Computed values

[PET-MAD-S 1.6 (machine-learned potential)] ScNb2In3 [Cmmm]: enthalpy of formation = -0.19 eV atom⁻¹
[MS1] Sn3Se4Te2 [P3m1], at 3 GPa: average DOS within approximately ±0.2 eV of the Fermi level = 0.414 states/eV per atom